DFT results

* cubic Ge7C in P-43m: GGA-PBEsol lowest zone-center optical phonon frequency (negative if imaginary) 80.02 cm-1
* rhombohedral Pd3Ni3Ag2AuSn6 in R3: PET-OMat-S (machine-learned potential) lowest zone-center optical phonon frequency (negative if imaginary) 42.65 cm-1
* trigonal TaCr2CN2 in P3m1: PET-OMat-S (machine-learned potential) lowest zone-center optical phonon frequency (negative if imaginary) 168.3 cm-1
* Pd2CuSn in P4/mmm, at 6 GPa: SevenNet-l3i5 (machine-learned potential) lowest zone-center optical phonon frequency (negative if imaginary) 87.85 cm-1
* AgCdSbS4 in I-4: DFT-LDA (remark: doubtful: it relaxed to a cell whose proportions differ from the given one's by over 8%) lowest zone-center optical phonon frequency (negative if imaginary) 50.57 cm-1
* monoclinic HgZn5STe3Se2 in Pm: PET-OMat-S (machine-learned potential) lowest zone-center optical phonon frequency (negative if imaginary) 22.41 cm-1
* trigonal Y2NOCl in P3m1: SevenNet-l3i5 (machine-learned potential) lowest zone-center optical phonon frequency (negative if imaginary) 93.77 cm-1
* rhombohedral SrSc2HfO6 in R-3: GGA-PBEsol lowest zone-center optical phonon frequency (negative if imaginary) 84.31 cm-1
* cubic CrZn12 in Im-3: r2SCAN meta-GGA (remark: not the ground state; doubtful) lowest zone-center optical phonon frequency (negative if imaginary) 50.94 cm-1
* CF4 in C2/c, at 4 GPa: HSE06+D3 lowest zone-center optical phonon frequency (negative if imaginary) 68.94 cm-1
* tetragonal Sc5Ag4Al in P4/mmm: MACE-MPA-0 (machine-learned potential) lowest zone-center optical phonon frequency (negative if imaginary) 54.21 cm-1
* tetragonal Hf4WCN4 in I4mm: MACE-MPA-0 (machine-learned potential) lowest zone-center optical phonon frequency (negative if imaginary) 60.13 cm-1
* tetragonal TiCrIr6 in P4/mmm: DFT-LDA lowest zone-center optical phonon frequency (negative if imaginary) 106.9 cm-1
* rhombohedral TlUF6 in R-3: LDA+U (remark: doubtful) lowest zone-center optical phonon frequency (negative if imaginary) 48.87 cm-1
* triclinic C23H11F5O2S2 in P-1, at a pressure of 2 GPa: HSE06+D3(BJ) (remark: doubtful: the cell isn't fully relaxed) lowest zone-center optical phonon frequency (negative if imaginary) 42.15 cm-1
* Ca2ZnSb2 in C2/m: SevenNet-l3i5 (machine-learned potential) lowest zone-center optical phonon frequency (negative if imaginary) 33.97 cm-1
* trigonal Co3FeNi2 in P3m1: MACE-MPA-0 (machine-learned potential) lowest zone-center optical phonon frequency (negative if imaginary) 61.09 cm-1
* tetragonal MgHg2Be2S5 in I-4m2: PET-OMat-S (machine-learned potential) lowest zone-center optical phonon frequency (negative if imaginary) 23.60 cm-1
* Na2Se5 in C2/m: GGA-PBEsol lowest zone-center optical phonon frequency (negative if imaginary) 41.66 cm-1
* Mg2ScWO6 in C2/m: SevenNet-0 (machine-learned potential) lowest zone-center optical phonon frequency (negative if imaginary) -51.10 cm-1
* CdHg2ZnTe4 in R3m: PET-MAD-S 1.6 (machine-learned potential) lowest zone-center optical phonon frequency (negative if imaginary) -35.90 cm-1
* hexagonal Na6CrS4 in P63mc: PET-OMat-S (machine-learned potential) lowest zone-center optical phonon frequency (negative if imaginary) 37.17 cm-1
* Sc3Ga in Pm-3m: SevenNet-0 (machine-learned potential) lowest zone-center optical phonon frequency (negative if imaginary) 92.29 cm-1
* tetragonal Ba2CoZnN in P4/mmm: HSE06 hybrid DFT lowest zone-center optical phonon frequency (negative if imaginary) 38.13 cm-1